Simulation summary

an N vacancy near the interface of Si3N4 on the polar faces of Al0.25Ga0.75N, 3.9 Å into the Al0.25Ga0.75N from interface 1, the metal face, (0001), of Al0.25Ga0.75N against Si3N4, at a site bonded to 4 Ga
functional: HSE06
remark: one site in one model
net spin moment (charge state 0): 1 μB
shortest distance across the vacancy, Ga-Ga (charge state 0): 2.86 Å
largest Hirshfeld spin of one atom, on Ga (charge state 0): 0.29 μB